DFT results

formula & system & method & remark & relative energy of the transition state (zero: separated neutral dangling bond and NH$_{3}$ gas molecule) [eV] \\
\hline
arsenic dangling bond with two Ga back-bond neighbors near the interface between Al$_{2}$O$_{3}$ and As-terminated GaAs(001) & 0.7 Å into the GaAs from interface 1, the upper As-terminated (001) face of GaAs against Al2O3, total charge 0, reaction: among the atoms of As• + NH3, a step that breaks As-As, Al-N and N-H and forms As-N, As-H and Al-N & r2SCAN+rVV10 & one path at one site in one model; a more direct path may be much lower; not checked against measurements & 1.74 \\